DFT results

LaV2Si2C (space group P4/mmm)
functional: HSE06
density of states within about 0.4 eV of the Fermi level: 0.388 states/eV per atom

PrPdGa (space group Pnma)
functional: PBEsol
density of states within about 0.4 eV of the Fermi level: 2.303 states/eV per atom
spin polarisation near the Fermi level: 76.51 %
largest spin moment on one atom: 2.019 μB